First-principles data

- the aqueous cleavage of the Zr-N bond of Zr(OH)3-NHZr(OH)3 (a cluster model of the oxidised surface of a nitride of Zr) by acid hydrolysis with H3O⁺, 3 further explicit waters, etchant at 1 mol/L, hydrolysis: B3LYP-D4/C-PCM (remark: this method missed its lab check; rough, as its top isn't a saddle; the metal has fewer neighbors than in many solids, so may react far more easily than its film; the metal may hold too few waters; ωB97M-V's barriers on metals are below measured ones; forms with a further bridge, which can be much lower, were left out) Gibbs energy rise at 25 °C (between the two points that set ωB97M-V's barrier) 47.9 kJ/mol